Within PET-OMat-S+D3(BJ) (machine-learned potential), wurtzite ZnTe [P6_3mc] (uniaxial strain ε = -2% along [0001]) is found to have a lowest optical phonon frequency at Γ (imaginary shown as negative) of 26.09 cm-1.
A free-standing 2D crystal of In2TeSe (-1% in-plane uniaxial strain perpendicular to the shortest lattice vector) was studied in DFT (LDA), where its strain energy per atom equals 0.601 meV/atom and its 2D uniaxial stress σ (positive in tension) equals -0.496 N/m.